{"compound": "InScAl₂O₆", "space_group": "R3, #146", "method": "PBE", "remark": "doubtful: it includes the strain energy of another functional's geometry", "energy of mixing from InSc3O6 and InAl3O6 in the R3 structure [meV/atom]": 9.189}